First-principles data

crystal	space group	functional	result
NaMg2PCl2	P-3m1	G₀W₀@r2SCAN	theoretical difference between the direct and fundamental G0W0 band gaps without excitonic effects 0.22 eV
KMn2Be2As3	P4mm	r2SCAN	formation enthalpy -0.42 eV/atom
SrFeF4	I4/mcm	PBE	formation enthalpy -2.89 eV/atom
ScSiBO5	C2/c	r2SCAN	density 4.03 g/cc; ΔE vs. competing phases 77 meV/atom; cohesive energy 6.74 eV/atom
LuCo6Ge6	P6/mmm	r2SCAN	theoretical Eg 0.00 eV
PbBiTh4N4	P4/mmm	r2SCAN+rVV10	density 9.99 g/cc; ΔE vs. competing phases 0 meV/atom; cohesive energy 6.69 eV/atom; density of states at the Fermi level 0.38 per eV per atom
(HClO)(Cl2)·H2O	Cm	rev-vdW-DF2	mean atomic volume 17.2 Å3/atom
copper indium phosphorus selenide (CuInP2Se6)	P31c	r2SCAN+rVV10	mean atomic volume 24.1 Å3/atom